Calculated properties

Task: estimate the r2SCAN+U result for HgCo(CO3)2 (space group R-3).
Answer: hole mass (in the ab plane) 1.7 m_e and hole mass (along c) 3.7 m_e

Task: estimate the r2SCAN meta-GGA result for PbY<sub>3</sub>O<sub>6</sub> (space group R-3, no. 148).
Answer: electrons per atom (filled shells, Pb 6s) 1.4, band centre from the valence band top (filled shells, Pb 6s) -6.29 eV, electrons per atom (filled shells, Pb 6p) 0.9, band centre from the valence band top (filled shells, Pb 6p) -3.82 eV, electrons per atom (filled shells, Y 4d) 1.2 and band centre from the valence band top (filled shells, Y 4d) -3.14 eV

Task: estimate the r2SCAN meta-GGA result for Y<sub>3</sub>Mg<sub>3</sub>Ag<sub>2</sub>Au (space group P-62m, no. 189).
Answer: states at the Fermi level 0.82 per eV per atom

Task: estimate the r2SCAN meta-GGA result for Mg<sub>14</sub>FeSn (space group P-6m2, no. 187).
Answer: site moments (Fe) 3.19 μB

Q: What does r2SCAN meta-GGA give for La2ZnScS5 (space group Cmc21)?
A: The shear modulus is 39.1 GPa, the Young's modulus is 100 GPa, the Poisson ratio is 0.28, the density is 4.68 g/cm³, the hydrostatic bulk modulus is 76.7 GPa and the universal anisotropy index is 0.46.

Task: estimate the r2SCAN meta-GGA result for CsPbScF6 (space group P312).
Answer: energy above hull 63 meV/atom, cohesive energy 4.81 eV/atom, density 4.15 g/cm³ and formation energy with spin-orbit coupling -3.348 eV/atom

Q: What does r2SCAN meta-GGA give for ZrNb2Mo2 (space group Cmcm)?
A: The width of hyperbolic range is 0.00 eV and the mean interband ε2 from 800 to 2500 nm is 41.

Q: What does r2SCAN meta-GGA give for pyrochlore Eu<sub>2</sub>Sn<sub>2</sub>O<sub>7</sub>?
A: The electron effective mass is 6.00 electron masses.

Task: estimate the r2SCAN+rVV10 result for ordered Y<sub>3</sub>SbTe<sub>0.5</sub>Se<sub>1.5</sub> (space group C2/m, no. 12).
Answer: wavelength (dip in reflectance) 620 nm and reflectance (dip in reflectance) 23 %

Q: What does r2SCAN meta-GGA give for SrAg2GaGe (space group Imm2)?
A: The interband ε2 (3 eV) is 13 and the interband ε2 (5 eV) is 5.3.

Task: estimate the r2SCAN meta-GGA result for K<sub>2</sub>LiInMo<sub>3</sub>O<sub>12</sub> (space group P2<sub>1</sub>, no. 4).
Answer: calculated band gap 4.25 eV

Q: What does r2SCAN meta-GGA give for Pt<sub>5</sub>Ag<sub>3</sub> (space group Amm2, no. 38)?
A: The colour CIELAB (L*) is 85, the colour CIELAB (a*) is 0.00, the colour CIELAB (b*) is 5 and the colour CIELAB (C*) is 5.

Q: What does r2SCAN meta-GGA give for ordered Ta<sub>0.7</sub>Nb<sub>0.3</sub> (space group P2<sub>1</sub>/m, no. 11)?
A: The mean Bader charge (Ta) is -0.05 e and the mean Bader charge (Nb) is 0.11 e.

Q: What does r2SCAN meta-GGA give for BaYTl<sub>2</sub> (space group P4/mmm, no. 123)?
A: The colour CIELAB (L*) is 82, the colour CIELAB (a*) is -1, the colour CIELAB (b*) is 6 and the colour CIELAB (C*) is 6.

Task: estimate the r2SCAN+U result for Fe2(TeO3)3 (space group Pnma).
Answer: sizes of spin moments (with spin-orbit coupling, Fe) 3.92 μB

Task: estimate the HSE06 hybrid DFT result for Pb6Se5 (space group C2/m).
Answer: calculated band gap 0.00 eV